Q: What does r²SCAN give for AgZnPO$_{4}$ [P2$_{1}$]?
A: The mean atoms-in-molecules (AIM) basin volume for Ag is 20.2 Å^3, the mean atoms-in-molecules (AIM) basin volume for Zn is 10.5 Å^3, the mean atoms-in-molecules (AIM) basin volume for P is 2.8 Å^3 and the mean atoms-in-molecules (AIM) basin volume for O is 14.8 Å^3.

Task: estimate the r²SCAN result for HfTa$_{2}$Ga [Cmcm].
Answer: B$_{0}$ 160 GPa

Q: What does r²SCAN give for Sc4Zr3O12 [P-1]?
A: The G-modulus is 79.4 GPa, the Young's modulus (Y) is 209 GPa, the Poisson ratio is 0.32, the mass per unit volume is 4.81 g cm⁻³, the bulk modulus under hydrostatic loading is 193 GPa and the elastic anisotropy index Aᵁ is 0.68.

Task: estimate the r2SCAN+rVV10 result for TlThCl5 [Immm].
Answer: average volume per atom 40.0 Å3/atom

Q: What does r²SCAN give for Mn$_{8}$N [P4$_{2}$/mnm]?
A: The average volume per atom is 13.6 Å3/atom.

Q: What does r²SCAN give for BiCu3Cr4O12 [Im-3]?
A: The magnetic ordering (Curie) temperature is 439 K, the magnetic ordering temperature in the mean-field approximation is 539 K, the paramagnetic Curie–Weiss temperature is 539 K and the magnon bandwidth is 241 meV.
Measurements on BiCu3Cr4O12 (quadruple perovskite) find a Curie temperature of 190 K (approximate, coincides with charge disproportionation).

Task: estimate the r²SCAN result for CeRhIn [P-62m].
Answer: n(In 5s) per atom summed over filled states 1.1, occupied In 5s band centre relative to E$_{F}$ -5.71 eV, n(In 5p) per atom summed over filled states 1.9 and occupied In 5p band centre relative to E$_{F}$ -2.30 eV

Q: What does r²SCAN give for ZnGa$_{9}$Al$_{2}$ [P4/mmm]?
A: The ⟨q$_{Bader}$⟩(Zn) is -0.11 e, the ⟨q$_{Bader}$⟩(Ga) is -0.12 e and the ⟨q$_{Bader}$⟩(Al) is 0.61 e.

Task: estimate the r²SCAN result for Mg$_{2}$Te$_{3}$O$_{8}$ [C2/c].
Answer: elastic tensor component C$_{44}$ 29.9 GPa, elastic tensor component C$_{55}$ 46.5 GPa, elastic tensor component C$_{66}$ 24.1 GPa, elastic tensor component C$_{15}$ -2.3 GPa, elastic tensor component C$_{25}$ 6.2 GPa and elastic tensor component C$_{35}$ -7.7 GPa

Task: estimate the r²SCAN result for Sc$_{5}$HfIn$_{6}$ [Immm].
Answer: average volume per atom 22.1 Å3/atom

Q: What does r²SCAN give for Sr$_{2}$Zn$_{3}$Ge [Pmm2]?
A: The nearest-neighbour Zn–Ge distance is 2.50 Å, the first-neighbor distance r(Zn–Zn) is 2.55 Å and the nearest-neighbour Sr–Zn distance is 3.35 Å.

Q: What does r²SCAN give for Sr$_{2}$PdCu$_{4}$Ge$_{3}$ [P$\bar{4}$m2]?
A: The nearest-neighbour Cu–Ge distance is 2.46 Å, the nearest-neighbour Pd–Cu distance is 2.52 Å and the nearest-neighbour Sr–Cu distance is 3.22 Å.

Task: estimate the r²SCAN result for Ag$_{3}$Sc(AsO$_{4}$)$_{2}$ [C2/m].
Answer: B$_{0}$ 99 GPa

Q: What does r²SCAN give for Y$_{2}$ScCu [Pnma]?
A: The interband part of Im ε(ω) at a photon energy of 3 eV is 9.5 and the interband part of Im ε(ω) at a photon energy of 5 eV is 4.8.

Task: estimate the r²SCAN result for Ba$_{2}$PdH$_{6}$ [Cmce].
Answer: ΔE(VB1–VB2) 0.00 eV

Task: estimate the r²SCAN result for Fe$_{2}$Ni$_{8}$As [C2/m].
Answer: Drude plasma frequency 4.26 eV, √⟨v_F²⟩ 3.22 ×10⁵ m/s, interconnect figure of merit ρλ 11.8 ×10⁻¹⁶ Ω m², lowest free-carrier plasma energy 3.89 eV, maximum plasma energy ħω_p 4.59 eV and resistivity–mean free path product along the best axis 9.14 ×10⁻¹⁶ Ω m²

Q: What does r2SCAN+rVV10 give for C$_{10}$H$_{18}$O$_{4}$S$_{2}$ [P2$_{1}$/c]?
A: The principal component of the electric field gradient at the sulfur site is 7.21 ×10²¹ V/m², the S quadrupolar asymmetry parameter η$_{Q}$ is 0.68, the S NQCC (absolute value) is 12.1 MHz and the highest nuclear quadrupole resonance frequency of sulfur is 6.50 MHz.

Task: estimate the r2SCAN+rVV10 shifted to the HSE06 gap result for H3S2 [P1].
Answer: refractive index in the long-wavelength limit 1.84, ion-clamped dielectric constant 3.37, refractive index at 589 nm 1.88, zero-frequency electronic birefringence Δn(0) 0.225, refractive-index anisotropy at 589 nm 0.259 and Abbe number 28

Task: estimate the r²SCAN result for RuCu$_{5}$Zn$_{6}$ [Immm].
Answer: reflectivity (450 nm) 58 %, reflectivity (550 nm) 67 %, reflectivity (633 nm) 70 % and reflectivity (650 nm) 71 %

Task: estimate the r²SCAN result for Na$_{2}$CaP$_{2}$O$_{7}$ [P$\bar{1}$].
Answer: ⟨q$_{Bader}$⟩(Na) 0.90 e, ⟨q$_{Bader}$⟩(Ca) 1.67 e, ⟨q$_{Bader}$⟩(P) 3.86 e and ⟨q$_{Bader}$⟩(O) -1.60 e

Task: estimate the r²SCAN result for YNiHf$_{2}$N$_{4}$ [Cmcm].
Answer: n(Y 4d) per atom summed over filled states 1.5, occupied Y 4d band centre relative to E$_{F}$ -3.69 eV, n(Ni 3d) per atom summed over filled states 8.5, occupied Ni 3d band centre relative to E$_{F}$ -2.42 eV, n(Hf 5d) per atom summed over filled states 2.1 and occupied Hf 5d band centre relative to E$_{F}$ -4.11 eV

Q: What does r2SCAN+U give for AlTaW$_{2}$O$_{8}$ [P2/c]?
A: The m*$_{DOS}$ (electrons) is 3.2 m_0, the effective density of states in the conduction band at 300 K is 1.4e+20 cm⁻³, the gap to the next-higher conduction band in the same spin channel is 0.00 eV, the m$_{h}$* is 8.4 m_0, the hole density-of-states effective mass is 12 m_0 and the valence band effective density of states N$_{v}$ at 300 K is 9.8e+20 cm⁻³.

Task: estimate the r2SCAN shifted to the HSE06 gap result for Na$_{2}$BaHgF$_{8}$ [P2/m].
Answer: refractive index in the long-wavelength limit 1.95, ion-clamped dielectric constant 3.82, refractive index at 589 nm 2.00, zero-frequency electronic birefringence Δn(0) 0.271, refractive-index anisotropy at 589 nm 0.576 and direct absorption edge (α = 1 μm⁻¹) 1.20 eV

Q: What does r²SCAN give for Ni$_{14}$PtAl [Amm2]?
A: The average volume per atom is 11.0 Å3/atom.

Q: What does r²SCAN give for Ba2(O2)F2 [C2/m]?
A: The electron effective mass m* is 1.30 m_0.

Q: What does r²SCAN give for Dy$_{5}$Ga$_{3}$ [I4/mcm]?
A: The g(E$_{F}$) is 0.72 per eV per atom.

Task: estimate the r²SCAN result for Ti$_{6}$RuSb$_{2}$ [P$\bar{6}$2m].
Answer: principal component of the electric field gradient at the ruthenium site 17.4 ×10²¹ V/m², Ru quadrupolar asymmetry parameter η$_{Q}$ 0.01, Ru NQCC (absolute value) 194 MHz, highest nuclear quadrupole resonance frequency of ruthenium 58.1 MHz, principal component of the electric field gradient at the antimony site 5.93 ×10²¹ V/m² and Sb quadrupolar asymmetry parameter η$_{Q}$ 0.01

Q: What does r2SCAN+rVV10 shifted to the HSE06 gap give for RbAgAuBr$_{6}$ [P1]?
A: The computed onset–gap separation (E$_{onset}$ − E$_{gap}$) is 0.35 eV, the direct absorption edge (α = 10 μm⁻¹) is 1.54 eV, the α$_{dir}$(589 nm) is 15 per μm and the ideal solar cell efficiency for a 0.5 μm thick absorber with direct absorption only is 22.5 %.

Task: estimate the r2SCAN+U+rVV10 shifted to the HSE06 gap result for K2InTiCl6 [P-1].
Answer: computed onset–gap separation (E$_{onset}$ − E$_{gap}$) 0.13 eV, direct absorption edge (α = 10 μm⁻¹) 3.16 eV, α$_{dir}$(589 nm) 0.00 per μm and ideal solar cell efficiency for a 0.5 μm thick absorber with direct absorption only 7.6 %

Q: What does r²SCAN give for hexagonal Ga$_{2}$S$_{3}$?
A: The elastic tensor component C$_{11}$ is 63.1 GPa, the elastic tensor component C$_{12}$ is 18.4 GPa, the elastic tensor component C$_{13}$ is 18.6 GPa, the elastic tensor component C$_{33}$ is 111 GPa and the elastic tensor component C$_{44}$ is 26.8 GPa.

Task: estimate the r²SCAN result for Mg$_{6}$In$_{2}$Al [C2/c].
Answer: g(E$_{F}$) 0.42 per eV per atom

Q: What does r2SCAN+rVV10 give for Ca$_{4}$BiNSe [Cmcm]?
A: The ∂E$_{g}$/∂p is -44.4 meV/GPa, the computed change in band gap per unit volumetric strain is 2.31 eV, the computed direct-gap volume deformation potential a$_{V}$ is 1.92 eV and the bulk modulus under hydrostatic loading is 52.2 GPa.